r2SCAN meta-GGA gives Ni<sub>8</sub>Ga in I4/mmm, no. 139 a permittivity at 633 nm (ε1) of -11 and a permittivity at 633 nm (ε2) of 21.

r²SCAN+rVV10 predicts that Ba<sub>4</sub>Ir<sub>2</sub>CuZn in P-6m2, no. 187 has a permittivity at 633 nm (ε1) of 3.5 and a permittivity at 633 nm (ε2) of 12.

r²SCAN+rVV10 predicts that ZrTaSe<sub>4</sub> in P2/m, no. 10 has a permittivity at 633 nm (ε1) of 2.0 and a permittivity at 633 nm (ε2) of 11.

r2SCAN meta-GGA gives Y<sub>2</sub>Zn<sub>2</sub>In in Cmmm, no. 65 a permittivity at 633 nm (ε1) of -0.76 and a permittivity at 633 nm (ε2) of 12.

r2SCAN meta-GGA gives Ru<sub>2</sub>HfGa in P4/mmm, no. 123 a permittivity at 633 nm (ε1) of 17 and a permittivity at 633 nm (ε2) of 15.

r2SCAN meta-GGA predicts that ZrNiCu in I4mm has a permittivity at 633 nm (ε1) of 18 and a permittivity at 633 nm (ε2) of 23.

r2SCAN meta-GGA predicts that Tm<sub>2</sub>NiSn<sub>6</sub> in Cmmm, no. 65 has a permittivity at 633 nm (ε1) of -5.1 and a permittivity at 633 nm (ε2) of 25.

r²SCAN+rVV10 predicts that AuNb<sub>2</sub>S<sub>4</sub> in P3m1, no. 156 has a permittivity at 633 nm (ε1) of 12 and a permittivity at 633 nm (ε2) of 4.4.

r2SCAN meta-GGA gives Y5MgAu6 in Immm a permittivity at 633 nm (ε1) of -5.1 and a permittivity at 633 nm (ε2) of 6.7.

r2SCAN meta-GGA gives L21 TbAg2In a permittivity at 633 nm (ε1) of 1.3 and a permittivity at 633 nm (ε2) of 22.

r2SCAN meta-GGA predicts that La<sub>2</sub>Cu<sub>2</sub>Sn in Cmmm, no. 65 has a permittivity at 633 nm (ε1) of 1.2 and a permittivity at 633 nm (ε2) of 16.

r2SCAN meta-GGA predicts that Sr<sub>3</sub>Pd<sub>2</sub>Ag<sub>4</sub> in C2/m, no. 12 has a permittivity at 633 nm (ε1) of -2.6 and a permittivity at 633 nm (ε2) of 14.

r2SCAN meta-GGA predicts that Ca<sub>2</sub>BN<sub>2</sub> in I4/mmm, no. 139 has a permittivity at 633 nm (ε1) of 0.57 and a permittivity at 633 nm (ε2) of 3.6.

r2SCAN meta-GGA gives Sr<sub>2</sub>Pd<sub>6</sub>ZnAs in C2/m, no. 12 a permittivity at 633 nm (ε1) of 3.1 and a permittivity at 633 nm (ε2) of 19.

r2SCAN meta-GGA gives ordered W<sub>0.75</sub>Mo<sub>0.25</sub> in P2/m, no. 10 a permittivity at 633 nm (ε1) of 5.6 and a permittivity at 633 nm (ε2) of 28.

r2SCAN meta-GGA predicts that Y<sub>3</sub>RuPd<sub>2</sub> in P4/mmm, no. 123 has a permittivity at 633 nm (ε1) of -5.4 and a permittivity at 633 nm (ε2) of 14.